Computed values

free-standing ZrO2 slab (parent phase: polar orthorhombic Pca21, orientation: (011), cation layers: 8), polar axis: c, biaxial strain: -3%, adsorbates: none, face labels: by as-cut polarization by r²SCAN+rVV10 (remark: not checked against measurements; the film left that phase as it relaxed, and what it became depends on the search) -> avg. bond length (cation layer no. 7 from the +P surface) 2.134 Å, avg. bond length (cation layer no. 8 from the +P surface) 2.105 Å
free-standing (110) slab of monoclinic (P21/c) Hf0.5Zr0.5O2 with 8 cation layers, strained -3% along both in-plane axes, Hf and Zr on alternating atomic planes, nothing adsorbed by r²SCAN+rVV10 (remark: not checked against measurements) -> mean nearest-neighbor cation–anion distance in cation layer 7 from the face with higher E_vac 2.111 Å, mean nearest-neighbor cation–anion distance in cation layer 8 from the face with higher E_vac 2.050 Å
free-standing HfO2 slab (parent phase: polar orthorhombic Pca21, orientation: (111), cation layers: 8), polar axis ∥ c, uncapped, with in-plane lattice relaxation, areas quoted as cut by r²SCAN+rVV10 (remark: not checked against measurements) -> avg. bond length (cation layer no. 7 from the +P surface) 2.120 Å, avg. bond length (cation layer no. 8 from the +P surface) 2.102 Å